* Ag1 Al1 Ru1 W1 (space group F-43m), lattice parameters set to TaRuAgAl values: PBE (remark: doubtful) N(E) within ~0.2 eV of EF 0.344 states/eV per atom